Simulation summary

At the MACE-MPA-0 (machine-learned potential) level, tetragonal Ca2Au4GaGe3 [P-4m2, No. 115] shows a polycrystalline shear modulus in the Voigt-Reuss-Hill approximation of 16.16 GPa, a Hill Young's modulus EH of 45.02 GPa, a C11 of 93.84 GPa, a C12 of 42.80 GPa, a C13 of 67.76 GPa and a C33 of 101.2 GPa. At the r²SCAN level, monoclinic Ca2ScAgTe4 [P2/m, No. 10] shows a polycrystalline shear modulus in the Voigt-Reuss-Hill approximation of 23.52 GPa, a Hill Young's modulus EH of 60.60 GPa, a Poisson's ratio (Hill) of 0.288, an aggregate compressional wave velocity VP of 3.891 km s⁻¹ and a transverse elastic wave velocity in the polycrystal of 2.123 km s⁻¹. According to PET-OMat-S (machine-learned potential), orthorhombic V5Ge [Cmmm, No. 65] has a polycrystalline shear modulus in the Voigt-Reuss-Hill approximation of 57.06 GPa, a Hill Young's modulus EH of 154.5 GPa, a Poisson's ratio (Hill) of 0.354, an aggregate compressional wave velocity VP of 6.147 km s⁻¹, a transverse elastic wave velocity in the polycrystal of 2.921 km s⁻¹ and a θD^el of 410.4 K. According to MACE-MPA-0 (machine-learned potential), tetragonal strontium metatantalate [P4/mmm, No. 123] has a polycrystalline shear modulus in the Voigt-Reuss-Hill approximation of 87.58 GPa, a Hill Young's modulus EH of 228.1 GPa, a C11 of 387.0 GPa, a C12 of 70.34 GPa, a C13 of 110.0 GPa and a C33 of 378.9 GPa. At the EAM (force field) level, monoclinic TiMo3W2PtCu [Pm, No. 6] shows a polycrystalline shear modulus in the Voigt-Reuss-Hill approximation of 94.31 GPa, a Hill Young's modulus EH of 250.1 GPa, a Poisson's ratio (Hill) of 0.326, an aggregate compressional wave velocity VP of 5.410 km s⁻¹, a transverse elastic wave velocity in the polycrystal of 2.749 km s⁻¹ and a θD^el of 364.0 K. At the EAM (force field) level, tetragonal Pd5Au [P4/mmm, No. 123] shows a polycrystalline shear modulus in the Voigt-Reuss-Hill approximation of 43.93 GPa, a Hill Young's modulus EH of 122.2 GPa, a C11 of 258.9 GPa, a C12 of 131.6 GPa, a C13 of 170.6 GPa and a C33 of 220.1 GPa. According to SevenNet-0 (machine-learned potential), orthorhombic In2Ga2As3Sb [Fmm2, No. 42] has a polycrystalline shear modulus in the Voigt-Reuss-Hill approximation of 18.49 GPa, a Hill Young's modulus EH of 48.83 GPa, a Poisson's ratio (Hill) of 0.320, a Vickers hardness (empirical model) of 2.792 GPa, an aggregate compressional wave velocity VP of 3.644 km s⁻¹ and a transverse elastic wave velocity in the polycrystal of 1.873 km s⁻¹. At the MACE-MPA-0 (machine-learned potential) level, cubic Sr2HfPtO6 [Fm-3m, No. 225] shows a polycrystalline shear modulus in the Voigt-Reuss-Hill approximation of 79.16 GPa, a Hill Young's modulus EH of 204.3 GPa, a C11 of 316.8 GPa, a C12 of 85.33 GPa, a C44 of 61.13 GPa and a Poisson's ratio (Hill) of 0.290. Experimentally, Ru (P63/mmc) has a shear modulus of 172 GPa. Experimentally, Ru (hcp, P63/mmc) has a Young's modulus of 414 GPa (293 K, static) and a Poisson's ratio of 0.25. According to EAM (force field), cubic elemental ruthenium [Fm-3m, No. 225] has a polycrystalline shear modulus in the Voigt-Reuss-Hill approximation of 208.9 GPa, a Hill Young's modulus EH of 516.4 GPa, a C11 of 559.3 GPa, a C12 of 209.7 GPa, a C44 of 235.3 GPa and a Poisson's ratio (Hill) of 0.236. According to PET-OMat-S (machine-learned potential), rhombohedral In2Cu3 [R-3m, No. 166] has a polycrystalline shear modulus in the Voigt-Reuss-Hill approximation of 22.41 GPa, a Hill Young's modulus EH of 61.02 GPa, a C11 of 105.5 GPa, a C12 of 70.20 GPa, a C13 of 51.72 GPa and a C33 of 104.6 GPa. According to PET-OMat-S (machine-learned potential), orthorhombic WCrMn [Imma, No. 74] has a polycrystalline shear modulus in the Voigt-Reuss-Hill approximation of 74.18 GPa, a Hill Young's modulus EH of 202.0 GPa, a Poisson's ratio (Hill) of 0.362, an aggregate compressional wave velocity VP of 5.212 km s⁻¹, a transverse elastic wave velocity in the polycrystal of 2.426 km s⁻¹ and a θD^el of 348.0 K. At the PET-MAD-S 1.6 (machine-learned potential) level, Rb2SiH5F [I4mm] shows a polycrystalline shear modulus in the Voigt-Reuss-Hill approximation of 9.37 GPa, a Hill Young's modulus EH of 24.02 GPa, a C11 of 36.70 GPa, a C12 of 11.07 GPa, a C13 of 10.91 GPa and a C33 of 27.55 GPa. According to PET-OMAD-S (machine-learned potential), rhombohedral In4BP5 [R3m, No. 160] has a polycrystalline shear modulus in the Voigt-Reuss-Hill approximation of 27.26 GPa, a Hill Young's modulus EH of 72.47 GPa, a C11 of 97.57 GPa, a C12 of 56.29 GPa, a C13 of 45.81 GPa and a C33 of 153.7 GPa. At the SevenNet-0 (machine-learned potential) level, Tl2Li2SeTe [P4mm] shows a polycrystalline shear modulus in the Voigt-Reuss-Hill approximation of 5.01 GPa, a Hill Young's modulus EH of 14.18 GPa, a C11 of 39.63 GPa, a C12 of 16.34 GPa, a C13 of 25.77 GPa and a C33 of 39.31 GPa. According to MACE-MPA-0 (machine-learned potential), tetragonal UGeS [P4/nmm, No. 129] has a polycrystalline shear modulus in the Voigt-Reuss-Hill approximation of 67.35 GPa, a Hill Young's modulus EH of 160.3 GPa, a C11 of 175.5 GPa, a C12 of 95.38 GPa, a C13 of 25.18 GPa and a C33 of 151.6 GPa. According to MACE-MPA-0 (machine-learned potential), AsNO [Cc] (on the lattice of PNO) has a polycrystalline shear modulus in the Voigt-Reuss-Hill approximation of 25.43 GPa, a Hill Young's modulus EH of 69.09 GPa, a Poisson's ratio (Hill) of 0.359, an aggregate compressional wave velocity VP of 5.132 km s⁻¹, a transverse elastic wave velocity in the polycrystal of 2.409 km s⁻¹ and a θD^el of 341.1 K. According to PET-OMat-S (machine-learned potential), hexagonal Zr2CdC [P63/mmc, No. 194] has a polycrystalline shear modulus in the Voigt-Reuss-Hill approximation of 52.98 GPa, a Hill Young's modulus EH of 134.6 GPa, a C11 of 211.4 GPa, a C12 of 60.98 GPa, a C13 of 45.21 GPa and a C33 of 163.3 GPa. At the GGA-PBEsol level, cubic Na9NTe3 [Pm-3m, No. 221] shows a polycrystalline shear modulus in the Voigt-Reuss-Hill approximation of 14.46 GPa, a Hill Young's modulus EH of 36.28 GPa, a C11 of 40.68 GPa, a C12 of 16.62 GPa and a C44 of 16.34 GPa. At the PET-OMAD-S (machine-learned potential) level, monoclinic Sc8Au6CdIn [C2/m, No. 12] shows a polycrystalline shear modulus in the Voigt-Reuss-Hill approximation of 35.59 GPa, a Hill Young's modulus EH of 95.39 GPa, a Poisson's ratio (Hill) of 0.340, an aggregate compressional wave velocity VP of 3.944 km s⁻¹, a transverse elastic wave velocity in the polycrystal of 1.941 km s⁻¹ and a θD^el of 241.3 K. According to MACE-MPA-0 (machine-learned potential), tetragonal CrPt7 [I4/mmm, No. 139] has a polycrystalline shear modulus in the Voigt-Reuss-Hill approximation of 78.75 GPa, a Hill Young's modulus EH of 213.8 GPa, a C11 of 328.5 GPa, a C12 of 219.0 GPa, a C13 of 207.4 GPa and a C33 of 329.1 GPa. According to PET-OMat-S (machine-learned potential), tetragonal TiZrBi [P4/nmm, No. 129] (constrained to the ScZrBi lattice) has a polycrystalline shear modulus in the Voigt-Reuss-Hill approximation of 18.85 GPa, a Hill Young's modulus EH of 49.96 GPa, a C11 of 67.71 GPa, a C12 of 59.90 GPa, a C13 of 21.34 GPa and a C33 of 90.06 GPa. According to PET-OMAD-S (machine-learned potential), CdZn2S2Se [R3m] has a polycrystalline shear modulus in the Voigt-Reuss-Hill approximation of 25.15 GPa, a Hill Young's modulus EH of 66.76 GPa, a C11 of 96.21 GPa, a C12 of 48.10 GPa, a C13 of 41.39 GPa and a C33 of 128.3 GPa. At the vdW-DF3-opt2 level, trigonal Ba3Mg2Cu2Sb4 [P-3m1, No. 164] shows a polycrystalline shear modulus in the Voigt-Reuss-Hill approximation of 29.17 GPa, a Hill Young's modulus EH of 71.74 GPa, a C11 of 87.81 GPa, a C12 of 27.92 GPa and a C13 of 24.95 GPa. In the lab, Pt (Fm-3m) shows a Young's modulus of 165 GPa (298 K). In the lab, Pt (fcc, Fm-3m) shows a shear modulus of 64 GPa. In the lab, Pt (phase not stated) shows a Poisson's ratio of 0.39 (293 K, isotropic solid). According to GFN1-xTB (tight binding), hcp platinum [P63/mmc, No. 194] (remark: doubtful: it relaxed to a cell whose proportions differ from the given one's by over 8%) has a polycrystalline shear modulus in the Voigt-Reuss-Hill approximation of 30.24 GPa, a Hill Young's modulus EH of 85.07 GPa, a ΔE vs. FCC of -31.19 meV atom⁻¹ and a Poisson's ratio (Hill) of 0.407.